Calculated properties

| Compound | Space group | System | Method | Result |
|---|---|---|---|---|
| cubic MgZrPdZn(110) | F-43m | d$_{slab}$ = 9.2 Å | HISS | density of states within about 0.2 eV of the Fermi energy 0.433 states/eV per atom |
| D019 WIr$_{3}$ | P6$_{3}$/mmc | - | PBEsol | density of states within about 0.2 eV of the Fermi energy 0.520 states/eV per atom |
| tetragonal Pt$_{7}$SnSb$_{2}$(100) | I4/mmm | d$_{slab}$ = 7.9 Å | PBEsol | density of states within about 0.2 eV of the Fermi energy 0.541 states/eV per atom |
| LaPdZnGe2 | I-4m2 | (100) surface, 8.4 Å film | HSE06 | density of states within about 0.2 eV of the Fermi energy 0.377 states/eV per atom |
| monoclinic Pd$_{3}$InSn(100) | C2/m | d$_{slab}$ = 19.4 Å | PBEsol | density of states within about 0.2 eV of the Fermi energy 0.327 states/eV per atom |
| orthorhombic Ti$_{3}$GaO(110) | Cmcm | d$_{slab}$ = 5.9 Å | SG4 | density of states within about 0.2 eV of the Fermi energy 1.040 states/eV per atom |
| trigonal RuNi | P3m1 | - | r2SCAN | density of states within about 0.2 eV of the Fermi energy 1.197 states/eV per atom |
| rhombohedral RuPt$_{2}$Al$_{4}$(11-20) | R-3m | d$_{slab}$ = 10.5 Å | PBEsol | density of states within about 0.2 eV of the Fermi energy 0.446 states/eV per atom |
| tetragonal Rh$_{2}$AgGa$_{2}$ | P4/mbm | - | r2SCAN | density of states within about 0.2 eV of the Fermi energy 0.342 states/eV per atom |
| monoclinic PtNi$_{2}$(010) | C2/m | d$_{slab}$ = 5.5 Å | PBEsol | density of states within about 0.2 eV of the Fermi energy 1.627 states/eV per atom; spin polarisation in the vicinity of the Fermi level -59.72 %; highest spin moment of any atom 0.881 Bohr magnetons |
| monoclinic NbMo$_{2}$Se$_{6}$ | Cm | two-dimensional structure, 2-layer slab | r2SCAN+D3(BJ) | density of states within about 0.2 eV of the Fermi energy 0.440 states/eV per atom |
| rhombohedral Ta$_{7}$Ir$_{6}$(10-11) | R-3m | d$_{slab}$ = 13.4 Å | HSE06 | density of states within about 0.2 eV of the Fermi energy 0.709 states/eV per atom |